Compound & Symmetry & Case & Theory & Remark & Density of states within about 0.4 eV of the Fermi energy [states/eV per atom] \\
\hline
TaNbCN & R3m, rhombohedral & - & LDA & - & 0.310 \\
ZrAgCu$_{4}$ & F$\bar{4}$3m, cubic & W-for-Zr substitution, substitution level 1/4 & PBEsol & doubtful: the average over energy may be far from the value at the Fermi level itself, and can even change the other way & 0.474 \\